First-principles data

Compound & Space group & System & Theory & Result \\
\hline
Mg$_{2}$NiGaO$_{6}$ & R3 & -0.5% equibiaxial strain in (0001) & PBEsol+DMFT & largest lasting moment of a d shell in the paramagnet 0.071 μB; largest instantaneous moment of a d shell 1.208 μB; mass enhancement of the quasiparticles 1.048 \\
SrPdBi2O6 & R3 & - & PBEsol+DMFT & largest lasting moment of a d shell in the paramagnet 0.044 μB; largest instantaneous moment of a d shell 1.107 μB \\
TaMnIrNi & Pmmm & - & PBEsol+DMFT & largest lasting moment of a d shell in the paramagnet 1.681 μB; largest instantaneous moment of a d shell 2.487 μB; mass enhancement of the quasiparticles 3.138 \\
MnSb4 & Fmmm & - & PBEsol+DMFT & largest lasting moment of a d shell in the paramagnet 2.825 μB; largest instantaneous moment of a d shell 3.120 μB \\
Hf$_{3}$Mn$_{3}$Ru$_{4}$Ir$_{2}$ & P4/mmm & - & PBEsol+DMFT & largest lasting moment of a d shell in the paramagnet 3.703 μB; largest instantaneous moment of a d shell 3.851 μB \\
Ti$_{8}$CoPd$_{3}$ & P4/mmm & - & PBEsol+DMFT & largest lasting moment of a d shell in the paramagnet 0.344 μB; largest instantaneous moment of a d shell 1.667 μB; mass enhancement of the quasiparticles 1.263 \\
Heusler MnFe$_{2}$Si & - & ε$_{biax}$ = +2% in the (001) plane, all other strains zero & PBEsol+DMFT & largest lasting moment of a d shell in the paramagnet 2.739 μB; largest instantaneous moment of a d shell 3.071 μB \\
NbRh & Pmma & - & PBEsol+DMFT & largest lasting moment of a d shell in the paramagnet 0.166 μB; largest instantaneous moment of a d shell 1.739 μB; mass enhancement of the quasiparticles 1.144 \\
Mn$_{2}$Ir$_{5}$Rh$_{5}$ & Pmmm & strained +3% in shear between [010] and [100] & PBEsol+DMFT & largest lasting moment of a d shell in the paramagnet 2.744 μB; largest instantaneous moment of a d shell 3.168 μB \\
Mn$_{4}$Fe$_{4}$Pt & I4/mmm & - & PBEsol+DMFT & largest lasting moment of a d shell in the paramagnet 1.794 μB; largest instantaneous moment of a d shell 2.596 μB \\
ZrNiGa & P$\bar{6}$2m & - & PBEsol+DMFT & largest lasting moment of a d shell in the paramagnet 0.052 μB; largest instantaneous moment of a d shell 1.049 μB; mass enhancement of the quasiparticles 1.103 \\
MnNiSn & P6$_{3}$/mmc & keeping the MnNiGe lattice & PBEsol+DMFT & largest lasting moment of a d shell in the paramagnet 2.461 μB; largest instantaneous moment of a d shell 2.897 μB \\
CuV$_{2}$O$_{6}$ (copper metavanadate) & P$\bar{1}$ & +2% [001] uniaxial strain & PBEsol+DMFT & largest lasting moment of a d shell in the paramagnet 0.805 μB; largest instantaneous moment of a d shell 0.934 μB \\
MoAl$_{5}$ & P6$_{3}$22 & - & PBEsol+DMFT & largest lasting moment of a d shell in the paramagnet 0.096 μB; largest instantaneous moment of a d shell 1.727 μB; mass enhancement of the quasiparticles 1.057 \\
V$_{3}$CuN & Pm$\bar{3}$m & keeping the Co$_{3}$CuN lattice & PBEsol+DMFT & largest lasting moment of a d shell in the paramagnet 0.252 μB; largest instantaneous moment of a d shell 1.842 μB; mass enhancement of the quasiparticles 1.348 \\
VPtSe2Te2 & P-3m1 & on the lattice of TaPtSe2Te2 & PBEsol+DMFT & largest lasting moment of a d shell in the paramagnet 1.142 μB; largest instantaneous moment of a d shell 2.171 μB; mass enhancement of the quasiparticles 2.015 \\
PdCoO$_{2}$ delafossite & - & strained +1.5% in shear between [1$\bar{1}$00] and [0001] & PBEsol+DMFT & largest lasting moment of a d shell in the paramagnet 0.123 μB; largest instantaneous moment of a d shell 1.039 μB; mass enhancement of the quasiparticles 1.230 \\
IrNiP & P4/nmm & - & PBEsol+DMFT & largest lasting moment of a d shell in the paramagnet 0.022 μB; largest instantaneous moment of a d shell 0.970 μB; mass enhancement of the quasiparticles 1.094 \\
Hf4TiS5Se5 & P3m1 & +2% biaxial strain in the (0001) plane & PBEsol+DMFT & largest lasting moment of a d shell in the paramagnet 0.000 μB; largest instantaneous moment of a d shell 1.421 μB \\
β-TiIr & Pm$\bar{3}$m & under 12 GPa pressure & PBEsol+DMFT & largest lasting moment of a d shell in the paramagnet 0.173 μB; largest instantaneous moment of a d shell 1.588 μB; mass enhancement of the quasiparticles 1.108 \\
Nb3Fe2Ni & I4/mmm & - & PBEsol+DMFT & largest lasting moment of a d shell in the paramagnet 0.957 μB; largest instantaneous moment of a d shell 1.913 μB; mass enhancement of the quasiparticles 1.986 \\
Pd5Ag4 & I4/mmm & - & PBEsol+DMFT & largest lasting moment of a d shell in the paramagnet 0.054 μB; largest instantaneous moment of a d shell 0.627 μB; mass enhancement of the quasiparticles 1.080 \\
ordered Zr$_{1.5}$Ti$_{0.5}$CPb & P3m1 & - & PBEsol+DMFT & largest lasting moment of a d shell in the paramagnet 0.111 μB; largest instantaneous moment of a d shell 1.569 μB; mass enhancement of the quasiparticles 1.042 \\
Fe$_{3}$Si (triiron silicide) & Fm$\bar{3}$m & -4.5% [111] uniaxial strain & PBEsol+DMFT & largest lasting moment of a d shell in the paramagnet 2.251 μB; largest instantaneous moment of a d shell 2.546 μB \\
Zr$_{2}$PdAuGa$_{2}$ & P3m1 & 50% unlike-species pairs, P3m1 ordering & PBEsol+DMFT & largest lasting moment of a d shell in the paramagnet 0.017 μB; largest instantaneous moment of a d shell 0.827 μB; mass enhancement of the quasiparticles 1.004 \\
Co$_{4}$InSn$_{2}$Sb & I4/mmm & - & PBEsol+DMFT & largest lasting moment of a d shell in the paramagnet 0.202 μB; largest instantaneous moment of a d shell 1.344 μB; mass enhancement of the quasiparticles 1.419 \\
LaY$_{2}$Co$_{4}$Pb$_{2}$ & C2/m & - & PBEsol+DMFT & largest lasting moment of a d shell in the paramagnet 0.535 μB; largest instantaneous moment of a d shell 1.505 μB; mass enhancement of the quasiparticles 1.717 \\
PtPdSb$_{4}$ & P4/mmm & - & PBEsol+DMFT & largest lasting moment of a d shell in the paramagnet 0.006 μB; largest instantaneous moment of a d shell 0.728 μB; mass enhancement of the quasiparticles 1.005 \\
ordered TaW$_{0.5}$Mo$_{0.5}$Co$_{4}$ & P3m1 & - & PBEsol+DMFT & largest lasting moment of a d shell in the paramagnet 0.406 μB; largest instantaneous moment of a d shell 1.791 μB; mass enhancement of the quasiparticles 1.454 \\
Mg$_{3}$Y$_{2}$Co$_{2}$ & C2/m & - & PBEsol+DMFT & largest lasting moment of a d shell in the paramagnet 0.247 μB; largest instantaneous moment of a d shell 1.419 μB; mass enhancement of the quasiparticles 1.300 \\
TaCo & Cmcm & - & PBEsol+DMFT & largest lasting moment of a d shell in the paramagnet 0.067 μB; largest instantaneous moment of a d shell 1.435 μB; mass enhancement of the quasiparticles 1.178 \\
WNi$_{4}$Al$_{3}$ & I4/mmm & -1% [001] uniaxial strain & PBEsol+DMFT & largest lasting moment of a d shell in the paramagnet 0.042 μB; largest instantaneous moment of a d shell 0.988 μB; mass enhancement of the quasiparticles 1.167 \\